Q: What does DFT (PBEsol) give for the (10-11) face of hexagonal barium disilicide (space group P6/mmm) (11.6 Å thick layer) (remark: doubtful: the reference from which the result counts may be unsound)?
A: The surface energy is 0.51 J/m2.

Task: estimate the DFT (PBEsol) result for the (10-10) surface of La2CrAl3 (space group P63/mmc) (9.9 Å film).
Answer: surface energy 1.14 J/m2